DFT results

We ran HSE06 on Ba2HgO2Br2 (C2/m) (+1.2% uniaxial strain along [001]) (remark: doubtful: the step to a band edge, which was taken from another method's bands, may not hold here) and found that its calculated bandgap energy is 4.9 eV. We ran SevenNet-l3i5 (machine-learned potential) on orthorhombic CoIrRuTa (Pmmm) and found that its lowest zone-centre optic mode frequency (negative when imaginary) is 84.75 1/cm.